DFT results

r2SCAN on PBEsol geometries gives O atoms dispersed at random in the lattice interstices of orthorhombic titanium disilicide [Cmcm] (6.1 per 100 lattice sites, begun on the site that a later DFT search found) a density of states at the Fermi level of 0.30 states/(eV atom).
LDA on PBEsol geometries gives amorphous Ti60B15N25 (melt-quenched) (remark: some light atoms bonded to each other; a learned potential made the glass) a density of states at the Fermi level of 0.64 states/(eV atom).
DFT-PBEsol predicts that V randomly substituted for Si in cubic trivanadium silicide [Pm3̄n] (6.2 defects per 100 lattice sites, i.e. 25% of the Si sublattice) has a density of states at the Fermi level of 1.3 states/(eV atom).
LDA on PBEsol geometries predicts that Ti₅₄Al₃₆O₁₀ as a non-crystalline solid (formed by rapid cooling of the melt) (remark: a learned potential made the glass) has a density of states at the Fermi level of 0.87 states/(eV atom).
r2SCAN on PBEsol geometries gives Ru randomly substituted for Al in cubic aluminium [Fm3̄m] (defect-to-lattice-site ratio 5.8:100) a density of states at the Fermi level of 0.36 states/(eV atom).
DFT (r2SCAN) gives an unsupported 0.69-nm-thick nanosheet with (100) faces, made of tetragonal niobium monoarsenide [I4₁md] (thickness: 4 atomic layers, adsorbate: Cl (ordered, top side only), coverage: 2.4 atoms/nm²) (remark: a slightly lower magnetic state may exist) a density of states at the Fermi level (per atom of the conductor) of 0.616 states/(eV atom).
DFT-PBEsol predicts that randomly placed Cu atoms on Ru sites in Ru [P63/mmc] (6.2 per 100 lattice sites) has a density of states at the Fermi level of 0.83 states/(eV atom).
r2SCAN on PBEsol geometries gives antisite mixing between the sublattices of tetragonal vanadium trialuminide [I4/mmm] (D0₂₂, long-range order parameter S = 0.75 (S = 1 fully ordered, S = 0 random), ferromagnetic starting moments) (remark: this functional tends to overestimate metals' moments) a density of states at the Fermi level of 0.40 states/(eV atom) and an energy above the perfect crystal of 0.124 eV/atom.
DFT-PBEsol gives randomly placed Ni atoms on Rh sites in RhAl [Pm-3m] (11.8 per 100 lattice sites, or 24% of the Rh sites) a density of states at the Fermi level of 0.44 states/(eV atom).
LDA on PBEsol geometries gives Ti randomly substituted for Ir in cubic iridium [Fm3̄m] (defect-to-lattice-site ratio 12.0:100) a density of states at the Fermi level of 0.83 states/(eV atom).
DFT (r2SCAN) predicts that a free-standing [21̄1̄0] nanowire (d = 0.45 nm) of hexagonal rhenium [P6₃/mmc] (3 atoms per unit cell) (remark: magnetic here, unlike the bulk, perhaps spuriously; functionals differ widely on its moments; another spin state competes) has a density of states at the Fermi level of 0.944 states/(eV atom).
RPBE on rescaled r2SCAN geometries gives an unsupported 1.76-nm-thick nanosheet with (101) faces, made of tetragonal ditantalum silicide [I4/mcm] (27 atomic layers, Ta termination top and bottom, bulk-truncated d12(Ta–Si) = 0.34 Å) a density of states at the Fermi level of 0.681 states/(eV atom).
r2SCAN on PBEsol geometries predicts that Ta randomly substituted for Ti in cubic titanium(III) nitride [Fm3̄m] (2.9 defects per 100 lattice sites, i.e. 6% of the Ti sublattice) has a density of states at the Fermi level of 0.39 states/(eV atom).
DFT (r2SCAN) predicts that a free-standing [001] nanowire (d = 0.76 nm) of orthorhombic dinickel silicide [Pnma] (wire stoichiometry Ni₂₀Si₁₀, 30 atoms in the 1D unit cell) (remark: magnetic here, unlike the bulk, perhaps spuriously) has a density of states at the Fermi level of 0.452 states/(eV atom).
LDA on PBEsol geometries gives Ru₃₆Ta₂₄N₄₀ as a non-crystalline solid (formed by rapid cooling of the melt) (remark: its elements have begun to separate, so it may depend on the cell's size; a learned potential made the glass) a density of states at the Fermi level of 0.49 states/(eV atom).
DFT-PBEsol gives Sb randomly substituted for Mo in cubic molybdenum [Im3̄m] (defect-to-lattice-site ratio 3.0:100) a density of states at the Fermi level of 0.57 states/(eV atom).
LDA on PBEsol geometries predicts that randomly placed I atoms on W sites in W [Im-3m] (3.0 per 100 lattice sites) has a density of states at the Fermi level of 0.47 states/(eV atom).
r2SCAN on rescaled PBEsol geometries gives an unsupported 0.79-nm-thick nanosheet with (0001) faces, made of hexagonal cobalt metal [P6₃/mmc] (thickness: 4 atomic layers, adsorbate: H (ordered, top side only), coverage: 9.6 atoms/nm²) a density of states at the Fermi level (per atom of the conductor) of 0.434 states/(eV atom).
PBEsol on rescaled r2SCAN geometries predicts that an unsupported 1.03-nm-thick nanosheet with (100) faces, made of cubic osmium monosilicide [Pm3̄m] (7 atomic layers, symmetric Si termination) (remark: functionals differ widely on its moments) has a density of states at the Fermi level of 0.699 states/(eV atom).
PBEsol + non-self-consistent spin-orbit coupling on rescaled r2SCAN geometries gives an unsupported 3.92-nm-thick nanosheet with (0001) faces, made of trigonal tantalum heminitride [P3̄m1] (24 atomic layers, Ta termination top and bottom, bulk-truncated d12(Ta–N) = 1.26 Å) a density of states at the Fermi level of 0.361 states/(eV atom).
r2SCAN on PBEsol geometries predicts that Mg randomly substituted for Ta in cubic elemental tantalum [Im3̄m] (defect-to-lattice-site ratio 12.0:100) has a density of states at the Fermi level of 1.0 states/(eV atom).
r2SCAN on PBEsol geometries predicts that S randomly substituted for Al in tetragonal copper dialuminide [I4/mcm] (2.9 defects per 100 lattice sites, i.e. 4% of the Al sublattice) (remark: many defects may have changed form on relaxing) has a density of states at the Fermi level of 0.30 states/(eV atom).
PBEsol + non-self-consistent spin-orbit coupling on rescaled r2SCAN geometries predicts that an unsupported 1.09-nm-thick nanosheet with (112) faces, made of tetragonal niobium monophosphide [I4₁md] (10 atomic layers thick, inequivalent surfaces, Nb-terminated top covered by an ordered nitrogen overlayer at 3.4 atoms nm⁻²) (remark: functionals differ widely on its moments) has a density of states at the Fermi level (per atom of the conductor) of 0.407 states/(eV atom).
LDA on PBEsol geometries predicts that Cl randomly substituted for Al in tetragonal titanium monoaluminide [P4/mmm] (5.9 defects per 100 lattice sites, i.e. 12% of the Al sublattice) (remark: many defects may have changed form on relaxing) has a density of states at the Fermi level of 0.88 states/(eV atom).
DFT-PBEsol predicts that Ag randomly substituted for Rh in cubic elemental rhodium [Fm3̄m] (defect-to-lattice-site ratio 5.8:100) has a density of states at the Fermi level of 1.3 states/(eV atom).
DFT-PBEsol predicts that O atoms dispersed at random in the lattice interstices of cubic cobalt monoaluminide [Pm3̄m] (6.1 per 100 host sites, ferromagnetic initial configuration) (remark: the interstitials may not be on their most stable site; not fully relaxed) has a density of states at the Fermi level of 0.43 states/(eV atom).
LDA on PBEsol geometries gives amorphous Ta45C30N25 (melt-quenched) (remark: some light atoms bonded to each other; a learned potential made the glass) a density of states at the Fermi level of 0.30 states/(eV atom).
LDA on PBEsol geometries predicts that Sc₂Al as a non-crystalline solid (formed by rapid cooling of the melt) (remark: a learned potential made the glass) has a density of states at the Fermi level of 1.2 states/(eV atom) and an energy above the P63/mmc crystal of 0.164 eV/atom.
RPBE on rescaled r2SCAN geometries gives an unsupported 1.9-nm-thick nanosheet with (101̄0) faces, made of trigonal Al₃Pt₂ [P3̄m1] (16 atomic layers, symmetric Al termination) a density of states at the Fermi level of 0.176 states/(eV atom).
LDA on PBEsol geometries gives Ir₅₄Ta₃₆N₁₀ as a non-crystalline solid (formed by rapid cooling of the melt) (remark: a learned potential made the glass) a density of states at the Fermi level of 0.56 states/(eV atom).
DFT-PBEsol predicts that Rh randomly substituted for Co in cubic cobalt disilicide [Fm3̄m] (12.1 defects per 100 lattice sites, i.e. 36% of the Co sublattice) has a density of states at the Fermi level of 0.31 states/(eV atom).
LDA on PBEsol geometries predicts that Mo₇₂Si₁₈N₁₀ as a non-crystalline solid (formed by rapid cooling of the melt) (remark: a learned potential made the glass) has a density of states at the Fermi level of 0.68 states/(eV atom).